DFT results

## indium phosphide (InP), manganese-on-indium substitution (Mn_In)
r²SCAN+rVV10 with HSE06 band edges results
remark: less sure for a partly filled d or f shell; this method missed its lab check
(0/-1) charge transition level above the VBM: 0.26 eV
(0/-1) charge transition level below the CBM: 1.16 eV
experiment: InP (F-43m): defect level above the valence band = 0.27 eV (for Mn, acceptor), defect level above the valence band = 0.21 eV (for Mn, acceptor, substitutional, temperature-dependent resistivity)

## aqueous [RuF₅(OH)]³⁻ ion, doublet state, octahedral geometry
B3LYP-D4/C-PCM with 12 explicit outer waters results
average ruthenium–fluorine bond length: 2.047 Å
average Ru–O(hydroxide) bond length: 1.978 Å
number of solute–outer water hydrogen bonds with the solute as donor: 1
no. of H-bonds accepted from outer H₂O: 11